First-principles data

| Compound | Space group | Case | Functional | Remark | ⁹¹Zr Fermi contact term A_iso [MHz] |
|---|---|---|---|---|---|
| monoclinic ZrO2 | P21/c | Nb on Zr's site next to Y on Zr's site, charge +1, spin 1/2, about C1 symmetry, nucleus: Zr with 7 O at 2.03 to 2.34 Å, 2.17 Å from the atom with the most spin | DD-PBE0 on HSE06 geometries | the isotropic part is numerically unsure by about 3 MHz; the isotropic part lacks core polarization | 10.0 |
| HfZrO4 | Pc | tungsten on the hafnium site complexed with silicon on the hafnium site (W_Hf–Si_Hf), polar orthorhombic phase, Hf and Zr in alternate (001) planes, charge -1, spin 3/2, about C1 symmetry, nucleus: Zr with 7 O at 2.06 to 2.30 Å, 3.34 Å from the atom with the most spin | r²SCAN on HSE06 geometries | hardly checked against measurements for such a metal; the isotropic part is numerically unsure by about 3 MHz; the isotropic part lacks core polarization; in a test radical the isotropic part was over 25% off the all-electron value | -5.18 |